DFT results

| crystal | space group | case | theory | result | observed |
|---|---|---|---|---|---|
| cubic As1 Rh1 S1 | P213, cubic | - | r2SCAN | density 7.11 g/cm³; energy above competing phases 7 meV/atom; cohesive energy 4.48 eV/atom | As1 Rh1 S1 (pyrite type, Pa-3): density = 7.22 g/cm³ (298 K, X-ray density) |
| orthorhombic barium palladium arsenide (BaPdAs2) | Cmcm, orthorhombic | interstitial H | r2SCAN | binding energy of one added H atom -0.45 eV; volume that one added H atom takes up 10.0 Å³; change of the cell's net moment with one H atom added 0.00 μB | - |
| TlBiS2 | R-3m | - | HSEsol | magnetic moment 0.00 μB/atom | - |
| Zr2Zn3Ga | R-3m | (01-15) surface | r2SCAN | work function 3.91 eV | - |
| K2NiF4-type Rb2MgF4 | I4/mmm | - | r2SCAN+rVV10 | density 4.06 g/cm³; energy above competing phases -8 meV/atom; cohesive energy 4.42 eV/atom | - |
| KPt6TlB2 | P6/mmm | (10-11) surface | r2SCAN+rVV10 | surface energy 1.32 J/m2 | - |
| Cu2HgSiS4 | Pmn21 | - | a fit to the RPA's screening (on r2SCAN's bands) | inverse range of the screening 1.29 Å⁻¹ | - |
| monoclinic rubidium aluminum sulfide (RbAlS3) | Cc, monoclinic | - | HSE06 | theoretical band gap 3.59 eV | - |